Simulation summary

transition-state theory on HSE06-D3(BJ)//r²SCAN+rVV10 run on amorphous HfO₂ surface with an OH density of 6.7 nm⁻², reaction FC6H4NH2* → FC6H4NH2 at a full inhibitor layer of FC6H4NH2 (bound by FC6H4NH2 + OH* → C6H5NF* + H2O; 3.3 per nm²), 1.19 nm² of surface per supercell (remark: r2SCAN+rVV10 missed its lab check on layers' densities and losses; one patch of a glass that a learned potential made; the saddle may be that of another motion) finished: log10 of the net rate per site in s⁻¹, ignoring competing reactions (150 °C) = 2.4, log10 of the net rate per site in s⁻¹, ignoring competing reactions (250 °C) = 5.4, log10 of the net rate per site in s⁻¹, ignoring competing reactions (350 °C) = 7.4, log10 of the net rate per site in s⁻¹, ignoring competing reactions (450 °C) = 8.8